We ran r²SCAN ΔSCF on r²SCAN+rVV10 geometries on a surface O atom (bonded to Si, and to Zr of the adsorbate; 0.5 Å below the adsorbate-free surface's top heavy atom; one of 3 alike) beside the adsorbed product of the step O-H* + (O)2Zr(C5H5)(NMe2)* → (O)3Zr(C5H5)* + HNMe2 (earlier: ZrCp(NMe2)3 binds at O-H and loses NMe2 as HNMe2, then the grafted group loses NMe2 as HNMe2 to another O-H) on amorphous SiO2 with 4.1 OH per nm² (coverage 0.69 per nm²) (remark: its lab check passed, but had no case like this; one small patch, and a learned potential made the glass; the surface is metastable, as it has a lower form; the product may have lower forms) and found that its BE(O 1s) relative to E$_{vac}$ of the surface prior to adsorption (single-line experimental calibration) is 536.93 eV, its O 1s relative binding energy (substrate line set to zero) is -1.27 eV, its initial-state contribution to the O 1s core-level shift relative to the substrate peak is -0.62 eV and its core-hole screening contribution to the O 1s BE shift relative to the substrate signal is -0.65 eV.
We ran r²SCAN ΔSCF on r²SCAN+rVV10 geometries on a surface O atom (bonded to 2 Hf, and to Ta of the adsorbate; 0.6 Å below the adsorbate-free surface's top heavy atom) beside the adsorbed product of the step O-H* + Ta(NMe2)5 → O-Ta(NMe2)4* + HNMe2 on HfO$_2$(-111) (monoclinic, hydroxylated, 2.3 terminal OH nm⁻² + 2.3 bridging OH nm⁻²) (0.76 nm⁻² coverage) (remark: its lab check passed, but had no case like this; the product may have lower forms) and found that its BE(O 1s) relative to E$_{vac}$ of the surface prior to adsorption (single-line experimental calibration) is 535.09 eV, its O 1s relative binding energy (substrate line set to zero) is -0.12 eV, its initial-state contribution to the O 1s core-level shift relative to the substrate peak is -0.05 eV and its core-hole screening contribution to the O 1s BE shift relative to the substrate signal is -0.07 eV.